Computed values

r2SCAN meta-GGA run on TiNi6Pt4ZnAl8 (space group P4mm, #99) finished: bulk modulus = 183 GPa
r2SCAN meta-GGA run on Ca2Tl3InN (space group R3m, #160) finished: bulk modulus = 42 GPa
GGA-PBEsol run on CeAl4 (space group I4/mmm, #139) finished: bulk modulus = 77 GPa
r2SCAN meta-GGA run on Zr3Ag2Al (space group P4/mmm) finished: bulk modulus = 109 GPa
r2SCAN meta-GGA run on TiSn4O10 (space group P-1) finished: bulk modulus = 212 GPa
r2SCAN meta-GGA run on Ba2AgSi3 (space group Fddd, #70) finished: bulk modulus = 55 GPa
r2SCAN meta-GGA run on Hf3Zr3Mo4N6S8Br4F2 (space group R3, #146) finished: bulk modulus = 34 GPa
r2SCAN+rVV10 run on SbS (space group C2/c) finished: bulk modulus = 13 GPa
r2SCAN meta-GGA run on Heusler TiMnCo2 (space group Fm-3m) finished: bulk modulus = 168 GPa
r2SCAN+U run on La3MoO7 (space group P212121) finished: bulk modulus = 118 GPa
r2SCAN meta-GGA run on NiS (space group Cmcm, #63) finished: bulk modulus = 110 GPa; vs experiment: NiS (phase not stated): bulk modulus = 156 GPa
r2SCAN meta-GGA run on CaFe2O4-type NaCrTiO4 finished: bulk modulus = 159 GPa
r2SCAN meta-GGA run on Y26Ni4Co9PdSi13I25 (space group R3, #146) finished: bulk modulus = 22 GPa
r2SCAN+rVV10 run on SrCaHf2O6 (space group Pmn21) finished: bulk modulus = 171 GPa
r2SCAN meta-GGA run on Mn5Rh4Au4Sn (space group Pmmn, #59) finished: bulk modulus = 156 GPa
r2SCAN meta-GGA run on V2MoO7 (space group Pa-3, #205) finished: bulk modulus = 82 GPa
r2SCAN+rVV10 run on Rh2Se3 (space group Pbcn, #60) finished: bulk modulus = 140 GPa
r2SCAN meta-GGA run on BaHfN2 (space group P4/nmm, #129) finished: bulk modulus = 112 GPa
r2SCAN+U+rVV10 run on CuMgTeSe3O10 (space group P-1, #2) finished: bulk modulus = 36 GPa
r2SCAN meta-GGA run on Ti2Nb5Ga3Al20 (space group Cmmm, #65) finished: bulk modulus = 128 GPa
r2SCAN meta-GGA run on HfCo3B2 (space group P6/mmm, #191) finished: bulk modulus = 273 GPa
r2SCAN meta-GGA run on La2Zr2O5S2 (space group I4/mmm, #139) finished: bulk modulus = 128 GPa
r2SCAN meta-GGA run on USc6C6 (space group R-3, #148) finished: bulk modulus = 128 GPa
r2SCAN+rVV10 run on Zr6AuSn2 (space group P-62m, #189) finished: bulk modulus = 120 GPa